Formula  Case  Functional  Remark  Result
monoclinic (P21/c) Hf0.5Zr0.5O2 with Ce on 12.5% of the cation sites  stress-free, one quasi-random Hf14Zr14Ce4O64 cell  HSE06 on r²SCAN+rVV10 geometries  not checked against measurements  theoretical band gap (counting any defect levels) 3.96 eV
wurtzite Al0.75Sc0.25N doped with 16.7% Y on the cation sites  (0001) film, biaxial strain ε = +3%, one Al28Sc12Y8N48 quasirandom cell, lowest-lying unconstrained +P to −P path found, 48 f.u.  HSE06 on r²SCAN+rVV10 geometries  -  theoretical band gap (at the transition state) 3.40 eV